First-principles data

formula & symmetry & system & functional & remark & energy per atom referenced to the P4/mmm structure [meV/atom] \\
\hline
TiZrSr$_2$O$_6$ & I4/m & - & LAK & doubtful: it includes the strain energy of another functional's geometry & -32.77 \\
TiZrBa$_2$O$_6$ & Fm$\bar{3}$m & - & LDA & doubtful: it includes the strain energy of another functional's geometry & -13.71 \\
PbSn & R-3m & started as CuPt type & PW91 & doubtful: it includes the strain energy of another functional's geometry & -101.7 \\
CuNi & Cmmm & - & SevenNet-l3i5 (machine-learned potential) & - & 24.06 \\
PdRu & R$\bar{3}$m & - & PBEsol & doubtful: it includes the strain energy of another functional's geometry & -44.69 \\
SnHfSr$_2$O$_6$ & P4/mmm & P4mm symmetry prior to optimization & PBEsol & - & 0.00 \\
BiNaTe$_2$ & I4$_1$/amd & - & PBE & doubtful: it includes the strain energy of another functional's geometry & -75.75 \\
ZnAg & P4/mmm & Cmmm symmetry prior to relaxation & MACE-MPA-0 (machine-learned potential) & - & 0.00 \\
ordered Mg$_{0.75}$Zn$_{0.25}$O & Pm$\bar{3}$m & - & PBE & - & -1.98 \\
TiHfSr$_2$O$_6$ & I4/m & - & SevenNet-0 (machine-learned potential) & - & -19.91 \\
BiSb & R3m & - & PBEsol & - & -50.96 \\
NaBiTi2O6 & P4mm & - & MACE-MPA-0 (machine-learned potential) & doubtful: it relaxed to a cell whose proportions differ from the given one's by over 8% & -57.73 \\
LaSm & R$\bar{3}$m & - & PBE & doubtful: it includes the strain energy of another functional's geometry & -23.73 \\
TiZrPb$_2$O$_6$ & P4/mmm & Cmmm symmetry prior to relaxation & r2SCAN & - & 0.00 \\
Pb2SnHfO6 & R3m & - & PBE & doubtful: it includes the strain energy of another functional's geometry & -38.60 \\
WHf & R$\bar{3}$m & - & WC & doubtful: it includes the strain energy of another functional's geometry & 89.21 \\
tetrataenite (FeNi) & - & Cmmm symmetry prior to relaxation & WC & doubtful: it includes the strain energy of another functional's geometry & 0.54 \\
ordered Hf$_{0.5}$Zr$_{0.5}$O$_2$ & I4$_1$/a & - & PBEsol & doubtful: it includes the strain energy of another functional's geometry & -19.58 \\
TiHfPb$_2$O$_6$ & P4mm & - & SCAN & doubtful: it includes the strain energy of another functional's geometry & -35.95 \\
ordered Mg$_{0.5}$Zn$_{0.5}$O & R$\bar{3}$m & - & PET-OMAD-S+D3(BJ) (machine-learned potential) & - & 7.03 \\
wurtzite InAs & - & - & PBEsol & - & -339.1 \\
Sn$_2$LaKO$_6$ & P4/mmm & initial symmetry: Cm (No. 8) & PBEsol & - & 0.01 \\
rhombohedral BiAgSe$_2$ & R$\bar{3}$m & - & PET-OMat-S (machine-learned potential) & - & -94.78 \\
PbNa & R$\bar{3}$m & - & PBEsol & doubtful & 55.73 \\